Calculated properties

We ran PBEsol on HSE06 geometries on the N_O–Mg_Al complex in theta-Al2O3 (C2/m) (charge +1, spin 1/2, on the O site with 3 Al at a mean 1.83 Å and the Al site with 6 O at a mean 1.93 Å, about C1 symmetry, nucleus: Al with 3 O at 1.72 to 1.76 Å and 1 N at 1.91 Å, 1.91 Å from the atom with the most spin) (remark: the isotropic part lacks core polarization) and found that its isotropic ²⁷Al hyperfine coupling a is -21.3 MHz and its axial ²⁷Al hyperfine coupling b (A∥ = a + 2b) is 1.34 MHz.
When AlH3(N(CH3)3)* → AlH3* + N(CH3)3* on Mo(110) precovered with 5.3 Br per nm² (1.12 nm² cell) is calculated with harmonic transition-state theory on r2SCAN+rVV10//rev-vdW-DF2 (remark: the same calculation in rev-vdW-DF2 missed its lab check on clean surfaces' barriers; the layer rearranges into a higher form than its reference, and a lower one may exist; it may split as it lands; only an estimate, as no saddle converged; may be too fast, as any rise to the separated fragments isn't counted), the log10 of the forward rate constant in s⁻¹ (200 °C) is -5.9, the log10 of the forward rate constant in s⁻¹ (300 °C) is -2.4 and the log10 of the forward rate constant in s⁻¹ (400 °C) is 0.1.
When the polar Pca2₁ phase of Hf0.5Zr0.5O2 with 3.12 cat.% Ca and 3.12 cat.% W (stress-free, one quasi-random Hf15Zr15CaWO64 cell, uniform polarization reversal with oxygen crossing the cation planes, through Pbcm) is calculated with GGA-PBEsol (remark: the same calculation in r2SCAN+rVV10 missed its lab check; real films switch at far lower fields), the intrinsic coercive field from the path's steepest slope (forward) is 17.2 MV/cm and the intrinsic coercive field from the path's steepest slope (backward) is 18.0 MV/cm.
We ran HSE on Cu_Al in zinc-blende AlAs (in its lowest form at each charge) (remark: not checked against measurements) and found that its isotropic principal value of the elastic dipole (positive if it expands the crystal) (charge -2, Fermi level at the valence band top) is -0.6 eV.
When Si–O bond scission in Si(CH3)F2-OSiH3, a molecular model of low-k organosilicate glass, via acidic hydrolysis with H3O⁺ in water (3 further explicit waters, etchant at 1 mol/L, associative path) is calculated with ωB97M-V/C-PCM//B3LYP-D4 (remark: this method missed its lab check; in ωB97M-V/SMD it lies below a neighboring minimum, so is no barrier from that side; probably too high, as the hydronium must stay beside the bond), the Gibbs energy of the first transition state relative to the separated reactants (Si-O forms, 25 °C) is 94.2 kJ/mol and the Gibbs energy of the third transition state relative to the separated reactants (Si-O breaks and H transfer, 25 °C) is 92.0 kJ/mol.
When an O atom (bonded to 4 Zn; 3.77 Å from the defect) at an O vacancy with one H 3.2 Å away (charge -1; as H on metal; the missing O was bonded to 4 Zn; the metals nearest to the vacant site are Zn at 1.5 Å, Zn at 1.6 Å, Zn at 2.0 Å, Zn at 2.7 Å and Zn at 3.2 Å) in amorphous indium zinc oxide with an atomic In:Zn ratio of 1:3 is calculated with r²SCAN (remark: not checked against measurements; a learned potential made the glass; it may ionize in a larger cell; metals trap two of the electrons, and in HSE06 such forms are almost never as stable as charge +1; without the cell's charged background, about 0.2 eV higher per unit of positive charge; with the core hole its sign may differ), the initial-state O 1s binding-energy shift (relative to its element's mean in the defect-free film) is -0.52 eV and the initial-state O 1s binding-energy shift (relative to the same atom without the defect) is -0.21 eV.
When Ta(CH3O)5(NH2)* dissociation to Ta(CH3O)5(NH)* + H* over ε-TaN(10-11) with N termination is calculated with harmonic transition-state theory on r2SCAN+rVV10//rev-vdW-DF2 (remark: the same calculation in rev-vdW-DF2 missed its lab check on barriers), the log10 of the forward rate constant in s⁻¹ (200 °C) is 0.8, the log10 of the forward rate constant in s⁻¹ (300 °C) is 2.9, the log10 of the forward rate constant in s⁻¹ (400 °C) is 4.4 and the log10 of the backward rate constant in s⁻¹ (300 °C, per site at unit coverages) is -14.7.
We ran r2SCAN on HSE06 geometries on interstitial H next to interstitial H in alpha-quartz GeO2 (P3121) (charge +1, spin 1/2, about C1 symmetry, nucleus: O with 1 H at 0.98 Å and 2 Ge at 1.80 to 2.19 Å, 2.19 Å from the atom with the most spin) (remark: this charge is never the stable one; in a test radical the isotropic part was over 25% off the all-electron value) and found that its isotropic ¹⁷O hyperfine coupling a is -223 MHz and its axial ¹⁷O hyperfine coupling b (A∥ = a + 2b) is -16.9 MHz.
When Rh_In in bixbyite In2O3 (on the In site with 6 O neighbours at a mean 2.18 Å, net spin 2 μB at charge +2 and 1 μB at charge +1) is calculated with HISS (remark: the carrier changes its orbital on the way; the host also self-traps holes; from an extrapolated curve; such barriers missed their lab check, and real ones can be far lower), the classical capture barrier from the configuration-coordinate curves (hole capture at charge +1) is 0.02 eV.
When orthorhombic antipolar HfO2 (space group No. 61, Pbca) containing neodymium on 6.25% of its cation sites and charge-balancing oxygen vacancies on 1.56% of its O sites (clamped to the polar phase's (001) plane at 0% biaxial strain, in its own lowest orientation, one quasi-random Hf30Nd2O63 cell) is calculated with HSE06 on r2SCAN+rVV10 geometries (remark: not checked against measurements; 4f levels left out), the highest filled level relative to the polar Pca21 film's (aligned at the anions) is -0.09 eV and the lowest empty level relative to the polar Pca21 film's (aligned at the anions) is 0.70 eV.
We ran r²SCAN on RuO2 (P4_2/mnm) (rutile-type structure, in tension along [110], other stresses relaxed) (remark: run without spin, though a magnetic state lies lower at the highest stress) and found that its transverse strain (perpendicular to the load and to [001], at 1% tensile strain) is 0.0 % and its transverse strain (perpendicular to the load and to [001], at 2.5% tensile strain) is 0.1 %.
We ran TASK on a near-interface Si dangling bond (back bonds to two Si, one O) with S added, HfO2/SiO2 on Si(001) (0.6 Å into the Si from interface 1, the upper (001) face of Si against SiO2) (remark: one site in one model; shallow levels aren't counted; a lower structure may be missing; the passivant also bonds to other atoms; its rebonding leaves an atom further out short of a bond) and found that its stable charge with the Fermi level at the VBM of Si is 0.00 e and its stable charge with the Fermi level at the CBM of Si is -1 e.
We ran DD-r2SCAN on Ca on Hf's site next to interstitial H in monoclinic HfO2 (P21/c) (net spin 0 μB at charge +1 and 1 μB at charge 0, in a metastable form at charge 0) (remark: one charge is never the lowest (negative U); the host also self-traps holes; such values missed their lab check) and found that its vertical photoionization energy (hole release from charge +1) is 5.97 eV.
When a surface Mg atom (bonded to H and 5 O; level with the adsorbate-free surface's top heavy atom; one of 2 alike) beside intact adsorbed SiH3(NMe2) on clean MgO(100) (coverage 0.71 per nm²) is calculated with r2SCAN ΔSCF on r2SCAN+rVV10 geometries (remark: its lab check passed, but had no case like this), the core-level Mg 2p3/2 binding-energy shift (relative to the substrate's own line) is 0.54 eV, the initial-state part of the Mg 2p3/2 shift (relative to the substrate's own line) is 0.44 eV and the final-state (screening) part of the Mg 2p3/2 shift (relative to the substrate's own line) is 0.10 eV.
We ran ωB97M-V//ωB97X-D3(BJ) on the gas-phase dissociation Mg(OH)(hfac)⁻ → Mg(hfac)⁻ + OH (hfac: hexafluoroacetylacetonato) (remark: not checked against measurements; a ground state's spin is unsure) and found that its dissociation energy at 0 K is 5.09 eV.
We ran r²SCAN on Pb diffusion along the Σ5 (310)[001] symmetric tilt grain boundary in fcc Rh (remark: this method missed its lab check) and found that its activation energy including any defect formation (along [001]) is 2.15 eV and its activation energy including any defect formation (along [1-30]) is 2.35 eV.
When Al/H co-substituted polar orthorhombic HfO2, Al at 3.12% of the cation sublattice and H at 1.56% of the anion sublattice (stress-free, one quasi-random Hf31AlO63H cell, lowest unconstrained path found for polarization reversal in 32 formula units) is calculated with r2SCAN+rVV10 (remark: not checked against measurements), the switching barrier is 67.6 meV per formula unit.
We ran TASK on r2SCAN+rVV10 geometries on a ferroelectric o-phase (Pca21) Hf0.5Zr0.5O2 (001) layer between two grounded Mo (110) contacts (8 cation planes thick, ordered alloy, bcc Mo strained to fit the film, abrupt single-domain model, polarization counted from cubic fluorite, with W in place of the metal of the electrode's first plane at its top interface, polarized away from the top interface) (remark: not checked against measurements) and found that its shift of the top interface's electron barrier from the unmodified interface's is -0.06 eV.
We ran r2SCAN on HSE06 geometries on Rh on Zr's site in monoclinic ZrO2 (P21/c) (charge 0, spin 1/2, about C1 symmetry, nucleus: Zr with 7 O at 2.06 to 2.28 Å, 3.41 Å from the atom with the most spin) (remark: hardly checked against measurements for such a metal; the isotropic part is numerically unsure by about 3 MHz; the isotropic part lacks core polarization; in a test radical the isotropic part was over 25% off the all-electron value) and found that its isotropic ⁹¹Zr hyperfine coupling a is -6.08 MHz.
We ran r²SCAN on TiB2 (P6/mmm) (AlB2-type structure, in shear on (0001) along [1-100], other stresses relaxed) and found that its shear modulus (at small strain) is 266 GPa.
We ran transition-state theory on PBEsol with r2SCAN+rVV10's prefactor on Si_1 on clean GaAs(110) (remark: the same calculation in r2SCAN+rVV10 missed its lab check on barriers; the adatom is metastable, as it's lower once it enters or rearranges the surface) and found that its rate per path of hopping in the second easiest direction (25 °C) is 0.00089 s⁻¹, its rate per path of hopping in the second easiest direction (100 °C) is 1.3 s⁻¹, its rate per path of hopping in the second easiest direction (250 °C) is 5200 s⁻¹ and its rate per path of hopping in the second easiest direction (400 °C) is 520000 s⁻¹.
When rhodium diffusion by exchange with a vacancy in Ti2AlN (P6_3/mmc) (on Al's site, paired with a vacancy of Al) is calculated with RPBE on r2SCAN geometries (remark: the same calculation in r2SCAN missed its lab check; diffusion in real samples may be far faster), the activation energy of diffusion with equilibrium vacancies (against bulk Al) is 3.76 eV.
We ran GGA-PBEsol on Au_Ge in zinc-blende Ge0.5Si0.5 (ordered model, charge +1) (remark: rough, as its electronic state depends on the k-points; the force constants are rough) and found that its on-site force constant of Au (softest direction) is 8.5 eV/Å², its on-site force constant of Au (intermediate direction) is 8.5 eV/Å² and its on-site force constant of Au (stiffest direction) is 13.6 eV/Å².
When nitrogen substituting for oxygen together with added hydrogen near the amorphous Al2O3/amorphous InGa3Zn2O8 interface (2.5 Å into the amorphous InGa3Zn2O8 from interface 1) is calculated with TASK (remark: one site in one model; a metastable level in HSE06; the glass itself may hold the carrier; the passivant doesn't stay bonded at the defect; includes a wider rearrangement of the stack; an unsure charge correction; the same calculation in HSE06 missed its lab check), the transition level above valence band of amorphous InGa3Zn2O8 (+6/+5) is 0.74 eV and the transition level above valence band of amorphous InGa3Zn2O8 (+4/+3) is 1.87 eV.